Calculated properties

When the band of the bend of SiH bonded to three C (6 modes per cell) beside the reacting site before the step SiH4(g) → SiH3* + H* (at two bonded surface atoms (bare Si and bare C)) on (11$\bar{2}$0)-oriented 4H-SiC with hydrogen surface termination outside the reaction site (simulation cell of 1.1 nm²) is calculated with rev-vdW-DF2 (remark: less sure, as it couples to atoms that were held), the intensity-weighted ⟨ν̃_harm⟩ is 771 cm-1. When an added fluorine atom in amorphous Ti$_{42}$C$_{17}$N$_{41}$ (one model cell, bottleneck saddle of the easiest infinite path, saddle neighbours Ti 2.05/2.13/2.28/2.36 Å, ZPE not included) is calculated with r²SCAN (remark: not checked against measurements; for H in metallic glasses such barriers are mostly above the measured ones; a learned potential made the glass), the activation energy of permeability (per atom, from F$_{2}$ gas) is -2.28 eV. We ran HSE06 ΔSCF on r2SCAN+rVV10 geometries on a C atom (bonded to H, 2 C and Mg; one of 3 alike) of intact adsorbed MgCp2 on bare monoclinic HfO2(-111) (coverage 0.76 per nm²) (remark: its lab check passed, but had no case like this; partly dissociated, with a bond stretched by over 18%) and found that its C 1s binding energy (referenced to the vacuum level of the adsorbate-free surface, calibrated to one measured line) is 289.32 eV. We ran binary-encounter-Bethe (BEB) theory on G0W0 levels//ωB97X-D3(BJ) on gaseous GaMeF2 (name: difluoro(methyl)gallium) (remark: this method missed its lab check) and found that its peak electron-impact TICS is 8.06 Å². We ran r²SCAN on an O atom (bonded to 1 In, 2 Ga and 1 Zn at 1.89 to 2.18 Å) in amorphous oxide with a metal composition of In:Ga:Zn = 2:3:1 (pristine structure from quench run 7) (remark: such values missed their lab check; a learned potential made the glass; the sign means little, as η is near 1) and found that its ¹⁷O quadrupolar coupling constant C_Q is 2.10 MHz and its electric field gradient asymmetry parameter is 0.95. We ran r2SCAN+rVV10 on a C atom (in C4H10AlO; bonded to 3 H and C; 2.6 Å above the adsorbate-free surface's top heavy atom) of reacted AlMe2(OiPr) (split into C4H10AlO (on Ga and O) and CH3 (on Ga)) on bare β-Ga2O3(010) (coverage 0.73 per nm²) (remark: the surface is metastable, as it has a lower form; other products may be lower) and found that its shortest C–H bond is 1.09 Å, its maximum C–H bond length is 1.10 Å and its bond length d(C-C) is 1.51 Å. When the transition state of the gas-phase addition Mo((CH3)3CN)2(N(CH3)2)2 + HCl → Mo((CH3)3CNH)((CH3)3CN)(N(CH3)2)2Cl (singlet-state reaction) is calculated with ωB97X-D3(BJ), the bond-breaking H···Cl distance is 1.49 Å, the Mayer bond order for the H-Cl bond being cleaved is 0.66, the forming Mo–Cl bond length is 3.83 Å, the Mayer bond order (MBO) of the Mo–Cl bond being formed is 0.08, the forming H–N bond length is 1.39 Å and the Mayer bond order (MBO) of the H–N bond being formed is 0.26. We ran transition-state theory on r2SCAN+rVV10 on the reaction Al-O-H* + AlMe3 → Al-O-AlMe2* + CH4 (next cycle's ligand exchange; following O-H* + AlMe3 → O-AlMe2* + CH4 and then O-AlMe2* + H2O → O-AlMe(OH)* + CH4 and then O-AlMe(OH)* + H2O → O-Al(OH)2* + CH4; the grafted Al is bonded to one O and one OH of the surface) on α-cristobalite SiO$_{2}$(101) slab with 4.9 single Si–OH groups per square nanometer of surface (simulation cell of area 1.63 nm²) (remark: this method missed its lab check on barriers; a barrierless path may exist; the reference surface relaxed to a lower form; the starting fragment isn't quite the equation's) and found that its decadic logarithm of the unimolecular rate constant (s⁻¹) for reaction of the adsorbed complex at 100 °C is 9.5, its decadic logarithm of the unimolecular rate constant (s⁻¹) for reaction of the adsorbed complex at 200 °C is 10.3, its decadic logarithm of the unimolecular rate constant (s⁻¹) for reaction of the adsorbed complex at 300 °C is 10.8 and its decadic logarithm of the unimolecular rate constant (s⁻¹) for reaction of the adsorbed complex at 400 °C is 11.2. We ran r²SCAN on an O atom (bonded to 2 In and 1 Ga; 2.76 Å from the defect) at an O vacancy (charge +2; the missing O was bonded to 4 In; nearest metals In at 2.1 Å, In at 2.4 Å, In at 2.4 Å, In at 2.7 Å and In at 3.6 Å) in amorphous oxide with a metal composition of In:Ga:Zn = 10:1:1 (remark: not checked against measurements; a learned potential made the glass; without the cell's charged background, about 0.2 eV higher per unit of positive charge; with the core hole its sign may differ) and found that its O 1s BE shift (initial state only) vs. mean O BE of the defect-free film is 0.17 eV and its initial-state contribution to the O 1s binding energy shift, referenced to the same atom with no defect present is 0.50 eV. We ran RPBE on r2SCAN geometries on Mn impurity in TiSi$_{2}$ in Cmcm, No. 63 (rich limits from the elemental reference phases or the onset of spontaneous vacancy formation, neglecting secondary compound phases) (remark: the same calculation in r2SCAN missed its lab check; this route is in doubt) and found that its equilibrium activation energy Q for diffusion via Ti vacancies in the Ti-rich limit, measured from its lowest-energy site is 8.48 eV and its equilibrium E$_{a}$ for Ti-vacancy-assisted diffusion from the ground-state site, Si-rich is 5.17 eV. When the etch step (*N)2(*NH)SiF + HF(g) + H2O(g) → (*N)2SiF2···*NH2 + H2O(g) (HF adding across the Si-N back bond (to *NH), with H2O as the proton's relay; biaxially strained by -4%) on β-Si$_{3}$N$_{4}$(0001) with 6.0 × 10¹⁴ NH$_{2}$/cm² and 6.0 × 10¹⁴ NH/cm² (in-plane cell area of 1.38 nm²) is calculated with transition-state theory on rev-vdW-DF2//r2SCAN+rVV10 (remark: r2SCAN+rVV10 missed its lab check on barriers; other bonds change too; the products lie above the transition state), the decadic logarithm of the barrier-crossing rate constant in s⁻¹ from the adsorbed state at 25 °C is -12.6, the decadic logarithm of the barrier-crossing rate constant in s⁻¹ from the adsorbed state at 250 °C is -1.9 and the decadic logarithm of the barrier-crossing rate constant in s⁻¹ from the adsorbed state at 600 °C is 3.7. When the etch step (*GeH)(*Si)2Si(OH) + HF(g) → (*GeH)(*Si)SiF(OH) + *SiH (HF breaking the Si-Si back bond) on Si0.5Ge0.5(100), with OH on each dimer's Si and H on its Ge, on alternate sides of the row (at a site where one Si atom starts bonded to O at 1.66, Si at 2.35, Si at 2.37, Ge at 2.47 Å, 1.22 nm² cell) is calculated with RPBE//r2SCAN+rVV10 (remark: r2SCAN+rVV10 missed its lab check on barriers; one random arrangement of the alloy), the E$_{a}$ from the adsorbed state is 1.69 eV, the transition-state energy relative to the separated reactants is 1.39 eV and the barrier height for the reverse reaction is 1.85 eV. When the dissociation of adsorbed N2H4 into adsorbed NH2NH and H on C6H6-precovered Mo(110) (1.1 C6H6 per nm²) (cell cross-section 1.75 nm^2) is calculated with harmonic transition-state theory on RPBE//rev-vdW-DF2 (remark: any barrier to entering the layer is left out), the log10 of the reactive sticking coefficient at 300 °C, neglecting site blocking by the layer is -2.9. We ran HSE06-D3//r2SCAN+rVV10 on SiH3(NMe2) adsorbed on bare monoclinic ZrO2(001) (coverage 0.93 per nm², reacted: split into SiC2H8N (on O and Zr) and H (on Zr), 1 Si-H bond opened) (remark: not checked against measurements; the surface is metastable, as it has a lower form; other products may be lower) and found that its ΔE$_{ads}$, reactive, from the gas phase (exothermic < 0) is -3.01 eV. We ran r2SCAN ΔSCF on r2SCAN+rVV10 geometries on an O atom (bonded to Mo) of intact adsorbed MoO2Cl2 on hydroxylated anatase TiO2(001), with 4.7 terminal OH per nm² (coverage 0.78 per nm²) (remark: its lab check passed, but had no case like this; the real surface's full reconstruction is left out) and found that its O 1s binding energy (referenced to the vacuum level of the adsorbate-free surface, calibrated to one measured line) is 537.13 eV, its O 1s relative binding energy (substrate line set to zero) is 1.48 eV, its initial-state part of BE(O 1s) − BE(substrate O 1s) is 1.24 eV and its O 1s final-state shift vs. the substrate line is 0.24 eV. When SiH$_{2}$Cl$_{2}$ + CH$_{3}$SH → SiHCl$_{2}$SCH$_{3}$ + H$_{2}$ (gas-phase protonolysis) is calculated with CCSD(T)//ωB97X-D3(BJ), the enthalpy of reaction at 298 K is -51.9 kJ/mol.